According to DFT (r2SCAN), Rb2CaZn2S4 (space group C2/m) has a computed Eg of 2.92 eV.
According to WC, FeGa5 (space group I4/mcm, #140) has a density of states within about 0.4 eV of the Fermi energy of 0.601 states/eV per atom, an electron spin polarization in an energy window around EF of -21.79 % and a maximum spin magnetic moment on a single atom of 0.582 μB.
At the hybrid DFT (HSE06) level, the (0 1 0) facet of Ag2Al (space group P2_1/m, #11) (film 6.0 angstroms in thickness) shows a density of states within about 0.2 eV of the Fermi energy of 0.249 states/eV per atom.
According to DFT-PBEsol, NiCu3 (space group P-6m2, #187) has a V/N of 11.0 Å3/atom.
At the DFT (r2SCAN) level, the (1 0 0) facet of MgPt2In (space group I4/mmm, #139) (film 8.3 angstroms in thickness) shows a surface energy σ of 1.26 J/m^2.
According to B3LYP, vanadium on the chromium site in Rb2NaCrCl6 (space group Fm-3m, #225) (sublattice concentration 1/4) has a computed occupied-unoccupied gap of 2.937 eV, a net spin magnetic moment per cell of 11 μB and a maximum spin magnetic moment on a single atom of 2.705 μB.
At the DFT (LDA) level, antimony on the germanium site (9-fold site) in FeCo2Ge2 (space group Pmma, #51) (25% Sb doping) shows a density of states within about 0.4 eV of the Fermi energy of 0.993 states/eV per atom, an electron spin polarization in an energy window around EF of -32.54 %, a net spin magnetic moment per cell of 4.801 μB and a maximum spin magnetic moment on a single atom of 2.046 μB.
At the DFT-PBEsol level, niobium on the aluminum site in CuAl2O4 (space group Fd-3m, #227) (sublattice concentration 1/8) shows a unit-cell parameter a of 8.177 Å, a mean dopant-site bond length (CN = 6) of 2.002 Å and a volumetric strain based on volume per atom of 3.622 %.
According to DFT (r2SCAN), Ag3Cu2Al3 (space group P3m1, #156) has a density of states within about 0.4 eV of the Fermi energy of 0.290 states/eV per atom.
According to PBEsol+DMFT, K4RhO5 (space group I4, #79) has a largest persistent d-electron local moment in the paramagnet of 1.728 μB and a maximum instantaneous local moment of a d shell of 2.185 μB.
According to DFT-PBEsol, the (11-20) facet of Mg4Pt2PdAg (space group R-3m, #166) (film 6.7 angstroms in thickness) has a surface energy σ of 1.22 J/m^2.
At the hybrid DFT (HSE06) level, As substituting for Se in YSeF (space group P-6m2) (5.56% As) shows a computed occupied-unoccupied gap of 0.000 eV, a net spin magnetic moment per cell of 1 μB and a maximum spin magnetic moment on a single atom of 0.304 μB.
At the DFT-PBEsol level, LaAsS (space group Pnma, #62) (remark: doubtful: the k-points may have missed a band edge, or a crossing of bands) shows a computed occupied-unoccupied gap of 0.053 eV.
According to LDA+U, gadolinium on the lanthanum site in LaCoC (space group P4_2/mmc, #131) (sublattice concentration 1/8) has a density of states within about 0.4 eV of the Fermi energy of 0.711 states/eV per atom, an electron spin polarization in an energy window around EF of 0.60 %, a net spin magnetic moment per cell of 7.066 μB and a maximum spin magnetic moment on a single atom of 6.904 μB.
At the vdW-DF3-opt2 level, Ge2SnF8 (space group C2/m, #12) shows a directional harmonic mean hole mass ⟨1/mh*⟩⁻¹ of 1.978 m_0.
According to optB88-vdW, the (11-20) facet of RbLiTeCl6 (space group P312, #149) (film 6.6 angstroms in thickness) has an electron affinity (EA) of 5.26 eV.
At the DFT (r2SCAN) level, Nb2CrRu3 (space group R-3m) shows a density of states within about 0.4 eV of the Fermi energy of 0.995 states/eV per atom.
At the hybrid DFT (HSE06) level, the (100) surface of Nb5W2 (space group I4/mmm) (8.0 Å film) shows a vacuum work function of 3.71 eV.
At the BEEF-vdW level, La2Cu4Zn3In (space group P-4m2) shows a density of states within about 0.4 eV of the Fermi energy of 0.690 states/eV per atom.
At the DFT (LDA) level, MnGe2 (space group I4/mcm, #140) shows a computed Eg of 0.00 eV.
At the optB86b-vdW level, lanthanum on the tungsten site in α-WO3 (space group P4/nmm, #129) (sublattice concentration 1/8) shows a net spin magnetic moment per cell of 2.993 μB and a maximum spin magnetic moment on a single atom of 0.800 μB.
According to SevenNet-l3i5 (machine-learned potential), the (100) surface of Cs2GeF2Cl4 (space group I4/mmm) (3.5 Å film) has a surface energy σ of 0.10 J/m^2.
At the hybrid DFT (HSE06) level, a neutral silicon monovacancy (site 2 of 2) in TiMoSi2C4 (space group P3m1, #156) (supercell of 32 atoms) shows a density of states within about 0.4 eV of the Fermi energy of 0.171 states/eV per atom.
At the DFT (LDA) level, MgZrAuAg (space group F-43m) shows a density of states within about 0.4 eV of the Fermi energy of 0.492 states/eV per atom.